DFT results

SevenNet-0 (machine-learned potential) run on monoclinic CoPdSi2 [No. 4] finished: atomic volume = 12.6 Å³ per atom